First-principles data

* gray tin (elemental tin), substitutional yttrium dopant, 1 out of 32: HSE06 (remark: doubtful) density of states within about 0.4 eV of the Fermi energy 0.192 states/eV per atom
* monoclinic Na3Rb2Br5 [C2/m, #12]: HSE12s theoretical minimum direct energy gap 5.176 eV
* Hf3PdNiSi3 [Amm2], neutral Hf vacancy (next to 6 Hf, 4 Ni and 5 Si), 48-atom cell: TM density of states within about 0.4 eV of the Fermi energy 0.453 states/eV per atom
* Nb3Rh7 [C2/m], (100) surface, 6.9 Å film: HSE06 density of states within about 0.2 eV of the Fermi energy 0.530 states/eV per atom